Computed values

## VIr (Cmmm)
r2SCAN results
reflectance (450 nm): 63 %
reflectance (550 nm): 62 %
reflectance (633 nm): 61 %
reflectance (650 nm): 61 %

## Sr2IrB10 (Pbam)
r2SCAN results
reflectance (450 nm): 31 %
reflectance (550 nm): 36 %
reflectance (633 nm): 35 %
reflectance (650 nm): 34 %

## Pt3AlB (R-3c)
r2SCAN results
reflectance (450 nm): 50 %
reflectance (550 nm): 50 %
reflectance (633 nm): 50 %
reflectance (650 nm): 49 %

## Ni2CuZn6 (P-3m1)
r2SCAN results
reflectance (450 nm): 56 %
reflectance (550 nm): 40 %
reflectance (633 nm): 47 %
reflectance (650 nm): 52 %